DFT results

According to DFT (r2SCAN), ordered Ga0.3Al0.7 [C2/m, #12] has a width of hyperbolic range of 0.00 eV and a mean interband ε2 from 800 to 2500 nm of 57. According to DFT (r2SCAN), Li2Pd2Cd2InSn [P-4m2, #115] has a width of hyperbolic range of 0.00 eV and a mean interband ε2 from 800 to 2500 nm of 22. At the DFT (r2SCAN) level, intermetallic LaYAgAu [Amm2, #38] shows a width of hyperbolic range of 0.00 eV and a mean interband ε2 from 800 to 2500 nm of 42. At the DFT (r2SCAN) level, intermetallic TaAgAu4 [P4/mmm, #123] shows a width of hyperbolic range of 0.00 eV and a mean interband ε2 from 800 to 2500 nm of 46.